HSE06 predicts that O substituting for Se in Ga2SSeTe (Cm) (1 in 6) has a computed maximum bandgap in the neighbourhood of the Fermi energy of 1.608 eV and a computed gap between the highest occupied and lowest unoccupied levels of 1.608 eV.
HSE06 predicts that LaY5C3Se3 (Cm) has a computed VBM–CBM gap of 0.4 eV.
PET-MAD-S 1.6 (machine-learned potential) gives a neutral Te-on-Sn antisite (Te$_\text{Sn}$) in SnSTe (I4$_1$md, no. 109) (24-atom simulation cell, with respect to the elemental phases) a defect formation enthalpy ΔH$_f$ of 0.8 eV.
HSE06 gives Pt-site Be (Be$_\text{Pt}$) in moncheite (PtTe$_2$) (1-in-9 replacement) a density of states N(E) averaged over approximately E$_F$ ± 0.4 eV of 0.249 states/eV per atom.